FrLiLa₂O₄ in Cmcm, No. 63 by r2SCAN => mean Bader effective charge Q_B of Fr 0.79 e, mean Bader effective charge Q_B of Li 0.88 e, mean Bader effective charge Q_B of La 2.05 e, mean Bader effective charge Q_B of O -1.44 e